| formula | case | method | remark | IR band intensity per simulation cell (electric field along the surface normal) [km/mol] |
|---|---|---|---|---|
| otherwise H-saturated Si(111) surface | band of the bend of SiH bonded to three Si (4 modes per cell) beside the reacting site before the step SiHCl3(g) → SiHCl2* + Cl* (at two neighbouring top atoms (bare Si and bare Si)), lateral cell size 1.2 nm² | r²SCAN+rVV10 | not checked against measurements | 0.0 |
| α-cristobalite SiO2(101) with 4.9 single silanols per nm² | band of the C-C stretch of CH bonded to two C and Ru (mixed with the bend of CH bonded to two C and Ru; scissor of CH2 bonded to two C; the higher in wavenumber of 2 such; one mode per cell) at the reacting site after the step Ru(chd)(CO)3 → Ru(chd)(CO)2* + CO (chd = 1,3-cyclohexadiene), 1.6 nm² cell | rev-vdW-DF2 | not checked against measurements; the product may have lower forms | 0.5 |
| amorphous InGaZnO4 surface with 6.9 OH groups per nm² | band of the Ga-O stretch of O bonded to Ga and Mo (mixed with the symmetric Mo-O stretch of O bonded to Ga and Mo; the lower in wavenumber of 2 such; one mode per cell) at the reacting site after the step O-H* + O-MoO2Cl* → (O)2MoO2* + HCl (earlier: MoO2Cl2 binds at O-H and loses Cl as HCl), lateral cell size 1.2 nm² | GGA-PBEsol | not checked against measurements; one small patch, and a learned potential made the glass; the product may have lower forms | 4.9 |
| β-Si3N4(0001) with 6.0 NH2 and 6.0 NH per nm² | band of the scissor of NH2 bonded to Hf (2 modes per cell) at the reacting site after the step N-Hf(NH2)(NMe2)2* + NH3 → N-Hf(NH2)2(NMe2)* + HNMe2 (earlier: Hf(NMe2)4 binds at N-H and loses NMe2 as HNMe2, then NH3 replaces the grafted group's NMe2 with NH2, releasing HNMe2), 1.5 nm² cell | r²SCAN+rVV10 | not checked against measurements; the product may have lower forms | 26 |